Ra2MnSi2O7 (P-42_1m, tetragonal) by r2SCAN with spin–orbit coupling → Mn orbital moment for magnetization along the c axis 0.002 μ_B, orbital contribution to the Mn magnetic moment with spins oriented along the a axis 0.001 μ_B
junction between In0.25Al0.6875Ga0.0625N and In0.1875Al0.5Ga0.3125N on GaN(10−10) by HSE06 with spin–orbit coupling → barrier height for electrons going from the first layer to the second layer 0.051 eV
CsTi(C2O4)2·5H2O (P2_1/m, monoclinic) by r2SCAN+U+rVV10 shifted to the HSE06 gap → direct absorption onset at α = 10 μm⁻¹ 6.23 eV
uranium nickel platinum silicide (U2Ni3PtSi4) (P-4m2, tetragonal) by r2SCAN meta-GGA → EFG tensor eigenvalue Vzz for Pt -16.8 ×10²¹ V/m², Pt-site field-gradient asymmetry parameter 0.09
monolayer WTeSe stacked on monolayer Bi2Se3 by r2SCAN+rVV10 (remark: unreliable, as it has next to no gap) → interface dipole potential step -0.10 eV
Ba2Sr3Ga2 intermetallic (C2/m, monoclinic) by r2SCAN meta-GGA → EFG tensor eigenvalue Vzz for Ba -8.31 ×10²¹ V/m², Ba-site field-gradient asymmetry parameter 0.17, absolute value of the nuclear quadrupole coupling constant of barium 47.4 MHz, position of the highest-frequency peak in the barium NQR spectrum 23.8 MHz, EFG tensor eigenvalue Vzz for Ga 6.43 ×10²¹ V/m², Ga-site field-gradient asymmetry parameter 0.36
manganese zinc germanide (Mn6ZnGe6) (P6/mmm, hexagonal) by r2SCAN with spin–orbit coupling → magnetic anisotropy energy density 0.33 MJ/m³, magnetocrystalline anisotropy (MCA) 0.064 meV per magnetic atom, μ₀H_a 0.90 T, dimensionless magnetic hardness (κ) 0.70, theoretical maximum energy product 167 kJ/m³
potassium mercury palladium fluoride (KHgPd2F8) (P-1, triclinic) by r2SCAN meta-GGA → absolute value of the nuclear quadrupole coupling constant of mercury 162 MHz, position of the highest-frequency peak in the mercury NQR spectrum 85.5 MHz
MnRh4AuGa2 intermetallic (P4/mmm, tetragonal), gold-197 Mössbauer spectra by r2SCAN meta-GGA → Mössbauer quadrupole splitting of gold -0.23 mm/s, EFG tensor eigenvalue Vzz for Au -2.18 ×10²¹ V/m², Au-site field-gradient asymmetry parameter 0.00
Bi2Ge3Se6 (R3m, rhombohedral) by HSE06 with spin–orbit coupling → σcc/τ at zero doping and T = 300 K 16 ×10¹⁸ per Ω m s, σcc/τ at zero doping and T = 600 K 14 ×10¹⁸ per Ω m s, σcc/τ at zero doping and T = 900 K 14 ×10¹⁸ per Ω m s
K2CoTe3O12 (R-3m) by r2SCAN meta-GGA → net spin moment 0.00 μ_B/atom
ScIr2SiB (I4mm, tetragonal) by r2SCAN meta-GGA → EFG tensor eigenvalue Vzz for Ir 11.5 ×10²¹ V/m², Ir-site field-gradient asymmetry parameter 0.47